## TiPtPd (space group #62), Mg replacing Ti, 1/8 substitution
HISS results
DOS within ~0.4 eV of EF: 0.383 states/eV per atom